Computed values

We ran DFT-r2SCAN on YBiAl2O6 (Pmn21, No. 31) and found that its bulk modulus is 200 GPa.